[Sb(OH)5(H2O)] in water, geometry: octahedral, multiplicity: 1 by B3LYP-D4/C-PCM with 12 explicit outer waters → average Sb–O(hydroxide) bond length 2.000 angstrom, average Sb–O distance to the coordinated water molecules 2.140 angstrom, average number of hydrogen bonds donated to outer-sphere water molecules 6, average number of H-bonds accepted from outer-shell waters 5.7
[Sb(OH)3] in water, trigonal pyramidal, S = 0 by B3LYP-D4/C-PCM with 12 explicit outer waters → average Sb–O(hydroxide) bond length 2.014 angstrom, average number of hydrogen bonds donated to outer-sphere water molecules 3, average number of H-bonds accepted from outer-shell waters 4
[Sb(OH)(H2O)4]²⁺ complex in water, square pyramidal, singlet by B3LYP-D4/C-PCM with 12 explicit outer waters → average Sb–O(hydroxide) bond length 1.995 angstrom, average Sb–O distance to the coordinated water molecules 2.351 angstrom, average number of hydrogen bonds donated to outer-sphere water molecules 9, average number of H-bonds accepted from outer-shell waters 4
[Sb(OH)2(H2O)2]⁺(aq), disphenoidal, singlet by B3LYP-D4/C-PCM with 12 explicit outer waters → average Sb–O(hydroxide) bond length 1.999 angstrom, average Sb–O distance to the coordinated water molecules 2.339 angstrom, average number of hydrogen bonds donated to outer-sphere water molecules 6, average number of H-bonds accepted from outer-shell waters 3